Computed values

La₂Ir₃PdGa₄ (No. 115) by r²SCAN -> reflectivity (450 nm) 53 %, reflectivity (550 nm) 53 %, reflectivity (633 nm) 49 %, reflectivity (650 nm) 51 %
Ti₃CuAl₂N (No. 227) by r²SCAN -> reflectivity (450 nm) 45 %, reflectivity (550 nm) 53 %, reflectivity (633 nm) 52 %, reflectivity (650 nm) 53 %
BaSr₂CaAu (No. 123) by r²SCAN -> reflectivity (450 nm) 53 %, reflectivity (550 nm) 58 %, reflectivity (633 nm) 55 %, reflectivity (650 nm) 56 %
La₂MnCuN (No. 123) by r²SCAN -> reflectivity (450 nm) 45 %, reflectivity (550 nm) 46 %, reflectivity (633 nm) 48 %, reflectivity (650 nm) 48 %
Ho₅Tl₃ (No. 140) by r²SCAN -> reflectivity (450 nm) 31 %, reflectivity (550 nm) 44 %, reflectivity (633 nm) 55 %, reflectivity (650 nm) 56 %
NiAs-type rhodium monotelluride by r²SCAN -> reflectivity (450 nm) 46 %, reflectivity (550 nm) 60 %, reflectivity (633 nm) 62 %, reflectivity (650 nm) 62 %
Sc₂AgAu (No. 225) by r²SCAN -> reflectivity (450 nm) 33 %, reflectivity (550 nm) 27 %, reflectivity (633 nm) 44 %, reflectivity (650 nm) 48 %
YZrMo₄ (No. 216) by r²SCAN -> reflectivity (450 nm) 64 %, reflectivity (550 nm) 69 %, reflectivity (633 nm) 65 %, reflectivity (650 nm) 65 %
Sc₂Pt (No. 189) by r²SCAN -> reflectivity (450 nm) 38 %, reflectivity (550 nm) 36 %, reflectivity (633 nm) 46 %, reflectivity (650 nm) 48 %
WCrCoIr (No. 47) by r²SCAN -> reflectivity (450 nm) 63 %, reflectivity (550 nm) 65 %, reflectivity (633 nm) 63 %, reflectivity (650 nm) 62 %
Y4AuGaO (Cmcm) by r²SCAN -> reflectivity (450 nm) 48 %, reflectivity (550 nm) 52 %, reflectivity (633 nm) 54 %, reflectivity (650 nm) 53 %
YScCu₂ (No. 123) by r²SCAN -> reflectivity (450 nm) 33 %, reflectivity (550 nm) 40 %, reflectivity (633 nm) 47 %, reflectivity (650 nm) 49 %
Y₂HfPt₃Si₄ (No. 115) by r²SCAN -> reflectivity (450 nm) 46 %, reflectivity (550 nm) 52 %, reflectivity (633 nm) 49 %, reflectivity (650 nm) 49 %
YAg₂ (No. 139) by r²SCAN -> reflectivity (450 nm) 54 %, reflectivity (550 nm) 52 %, reflectivity (633 nm) 49 %, reflectivity (650 nm) 49 %
Cu₁₃Zn₃ (No. 187) by r²SCAN -> reflectivity (450 nm) 64 %, reflectivity (550 nm) 75 %, reflectivity (633 nm) 84 %, reflectivity (650 nm) 85 %
Sc₂CuAu₃ (No. 99) by r²SCAN -> reflectivity (450 nm) 48 %, reflectivity (550 nm) 51 %, reflectivity (633 nm) 46 %, reflectivity (650 nm) 45 %
Ta₄Ru₅Ga (No. 123) by r²SCAN -> reflectivity (450 nm) 54 %, reflectivity (550 nm) 51 %, reflectivity (633 nm) 50 %, reflectivity (650 nm) 50 %
Ni2IrPdAl4 (R-3m) by r²SCAN -> reflectivity (450 nm) 36 %, reflectivity (550 nm) 40 %, reflectivity (633 nm) 57 %, reflectivity (650 nm) 61 %
Ti₃NiAl₃Si₂ (No. 189) by r²SCAN -> reflectivity (450 nm) 49 %, reflectivity (550 nm) 48 %, reflectivity (633 nm) 49 %, reflectivity (650 nm) 48 %
Li3Pd4Ga2 (P-3m1) by r²SCAN -> reflectivity (450 nm) 51 %, reflectivity (550 nm) 67 %, reflectivity (633 nm) 73 %, reflectivity (650 nm) 73 %
HfZrAuZn (No. 38) by r²SCAN -> reflectivity (450 nm) 42 %, reflectivity (550 nm) 46 %, reflectivity (633 nm) 53 %, reflectivity (650 nm) 54 %
La₂Rh₄AlSi₃ (No. 115) by r²SCAN -> reflectivity (450 nm) 45 %, reflectivity (550 nm) 45 %, reflectivity (633 nm) 52 %, reflectivity (650 nm) 53 %
SrMg₉Zn₃ (No. 12) by r²SCAN -> reflectivity (450 nm) 80 %, reflectivity (550 nm) 80 %, reflectivity (633 nm) 80 %, reflectivity (650 nm) 80 %
Mg4Zn (I4/m) by r²SCAN -> reflectivity (450 nm) 91 %, reflectivity (550 nm) 92 %, reflectivity (633 nm) 91 %, reflectivity (650 nm) 91 %